Simulation summary

r2SCAN+rVV10 run on MnSb4Se7 (#12) finished: rigidity modulus = 19.5 GPa, E-modulus = 48.8 GPa, Poisson ratio = 0.25, crystallographic density Dx = 5.71 g cm⁻³, hydrostatic bulk modulus = 30.7 GPa, elastic anisotropy index Aᵁ = 1.5
r2SCAN+rVV10 run on SnSO4 (#2) finished: rigidity modulus = 14.4 GPa, E-modulus = 37.0 GPa, Poisson ratio = 0.28, crystallographic density Dx = 4.24 g cm⁻³, hydrostatic bulk modulus = 26.6 GPa, elastic anisotropy index Aᵁ = 4.6; vs expt.: SnSO4 (Pnma): density = 4.15 g/cm³
r2SCAN+U run on Sr6Mn2RuO12 (#12) finished: rigidity modulus = 65.7 GPa, E-modulus = 169 GPa, Poisson ratio = 0.28, crystallographic density Dx = 5.48 g cm⁻³, hydrostatic bulk modulus = 131 GPa, elastic anisotropy index Aᵁ = 0.30
r²SCAN run on La4CoSi (#2) finished: rigidity modulus = 13.8 GPa, E-modulus = 36.8 GPa, Poisson ratio = 0.33, crystallographic density Dx = 6.06 g cm⁻³, hydrostatic bulk modulus = 36.3 GPa, elastic anisotropy index Aᵁ = 3.3